Formula; Space group; Functional; Result
K3Mg2PuCl9; P-3m1; r2SCAN+U; "nearest neighbours (Mg–Cl) 2.45 Å; nearest neighbours (Pu–Cl) 2.82 Å; nearest neighbours (K–Cl) 3.32 Å"
AgTe2F11; Ima2; r2SCAN shifted to the HSE06 gap; "computed onset above band gap 0.28 eV; onset of direct absorption at 10 per μm 5.63 eV; direct absorption at 589 nm 0.00 per μm; efficiency of an ideal solar cell 0.5 μm thick by direct absorption 3.4 %"
Na2Tl2OBr2; I4/mmm; r2SCAN+rVV10; "electron density of states mass 1.5 m_e; effective density of conduction states at 300 K 4.6e+19 per cm³; distance to the next conduction band 0.12 eV; hole mass 4.7 m_e; hole density of states mass 7.6 m_e; effective density of valence states at 300 K 5.3e+20 per cm³"
Zr3Cu4Sn4; Immm; r2SCAN meta-GGA; "absorption of a small sphere in water (400 to 700 nm) 11 μm²/μm³; absorption of a small sphere in water (700 to 1350 nm) 4.9 μm²/μm³"
NaLiCoBr4; I-4; r2SCAN+U+rVV10 shifted to the HSE06 gap; "refractive index at 589 nm (across c) 1.77; refractive index at 589 nm (along c) 1.71"
FeGeOTe; Pbcm; r2SCAN+rVV10; "electron mass within layers 1.5 m_e; electron density of states mass 3.6 m_e; effective density of conduction states at 300 K 1.7e+20 per cm³; distance to the next conduction band of its spin 0.11 eV; hole mass 0.25 m_e; hole mass within layers 0.18 m_e"
Pb3Cd2O8; C2/m; r2SCAN + SOC; r2SCAN gap with the coupling 0.56 eV
BaSr3Au4; Im-3m; r2SCAN meta-GGA; "mean Bader charge (Ba) 1.20 e; mean Bader charge (Sr) 1.37 e; mean Bader charge (Au) -1.32 e"
KCrF6; R-3; r2SCAN+U shifted to the HSE06 gap; "refractive index at 589 nm (across c) 1.74; refractive index at 589 nm (along c) 1.75"
HfPd3In2; Cmmm; r2SCAN meta-GGA; "colour CIELAB (L*) 78; colour CIELAB (a*) -4; colour CIELAB (b*) 11; colour CIELAB (C*) 11"
EuSnSi3O9; P-6c2; r2SCAN meta-GGA; volume 13.4 Å³/atom
CsHg(CO3)2; C2/c; r2SCAN meta-GGA; volume 17.2 Å³/atom
C4H10ClF2N; P2_1/c; r2SCAN+rVV10; "mean Bader basin volume (C) 7.7 Å³; mean Bader basin volume (H) 5.0 Å³; mean Bader basin volume (N) 10.4 Å³; mean Bader basin volume (Cl) 35.2 Å³; mean Bader basin volume (F) 14.4 Å³"
KZnP; P6_3/mmc; HSE06 hybrid DFT; computed band gap 1.67 eV
CaLaFeSbO6; P1; r2SCAN+U; "computed least direct gap 2.21 eV; computed band gap with spin-orbit coupling 2.22 eV"
Sc3MnPd2; Pmmm; r2SCAN meta-GGA; "field gradient Vzz (Mn) -3.29 ×10²¹ V/m²; field gradient's asymmetry (Mn) 0.76; quadrupole coupling size (Mn) 26.3 MHz; highest NQR line (Mn) 7.23 MHz; field gradient Vzz (Pd) -3.00 ×10²¹ V/m²; field gradient's asymmetry (Pd) 0.16"